Simulation summary

r²SCAN predicts that SrO2 (P42/mnm) has a hole effective mass in the ab plane of 1.8 m₀.
r2SCAN+rVV10 gives Tl₂SrSe₂ (R3̄m, #166) a hole effective mass in the ab plane of 0.46 m₀ and a m_h* (∥ c) of 0.26 m₀.